DFT results

crystal; case; functional; remark; result
amorphous SiO₂ with 4.1 OH/nm²; "reaction [C4H12NSi]* + CoCp(CO)2 → [C4H12NSi]Co(C5H5)(CO)* + CO (CoCp(CO)2 = dicarbonyl(cyclopentadienyl)cobalt) at a full inhibitor layer of bis(dimethylamino)dimethylsilane (bound by SiMe2(NMe2)2 + H* → SiC4H12N* + C2H7N; 2.1 per nm²), 1.45 nm² supercell"; r2SCAN+rVV10; "one patch of a glass that a learned potential made; the slab has a lower form"; "Bader charge on the reacting N atom in the transition state -1.42 e; Bader charge on the reacting Co atom in the transition state 0.78 e; Bader charge on the reacting C atom in the transition state 0.97 e"
amorphous Si₃N₄ with 4.3 × 10¹⁴ F/cm² and 4.3 × 10¹⁴ NH/cm²; reaction N-H* + Hf(MeCp)2Me(OMe) → N-Hf(MeCp)2Me* + MeOH (Hf(MeCp)2Me(OMe) = methoxo(methyl)bis(methylcyclopentadienyl)hafnium), 1.16 nm² supercell; r2SCAN+rVV10; "one patch of a glass that a learned potential made; the slab has a lower form"; "Bader charge on the reacting N atom in the transition state -2.16 e; Bader charge on the reacting H atom in the transition state 0.57 e; Bader charge on the reacting Hf atom in the transition state 2.27 e; Bader charge on the reacting O atom in the transition state -1.25 e"
aminated m-HfO₂(001) (3.8 μ-NH₂ and 3.8 μ-OH per nm²); reaction N-H* + MoO2Cl2 → N-MoO2Cl* + HCl, 1.06 nm² supercell; r2SCAN+rVV10; the slab has a lower form; "Bader charge on the reacting N atom in the transition state -1.48 e; Bader charge on the reacting H atom in the transition state 0.36 e; Bader charge on the reacting Mo atom in the transition state 2.65 e; Bader charge on the reacting Cl atom in the transition state -0.45 e"
θ-TaN(0001), with a full layer of NH in the places of the next N; reaction Mo(CO)6 → Mo(CO)5* + CO, 0.89 nm² supercell; r2SCAN+rVV10; a structure isn't fully relaxed; "Bader charge on the reacting N atom in the transition state -1.43 e; Bader charge on the reacting H atom in the transition state 0.35 e; Bader charge on the reacting Mo atom in the transition state 1.36 e; Bader charge on the reacting C atom in the transition state 1.15 e"
bare TiN(100); "reaction TiBr4 → TiBr3* + Br* at a full inhibitor layer of butanethiol (bound by BuSH → C4H9S* + ½ H2; 5.6 per nm²), less one molecule per cell,, 1.78 nm² cell"; r2SCAN+rVV10; "an unconfirmed saddle; the inhibitors move aside, over an unknown barrier; the reference layer relaxed to a lower form"; "Bader charge on the reacting N atom in the transition state -1.86 e; Bader charge on the reacting Br atom in the transition state -0.58 e"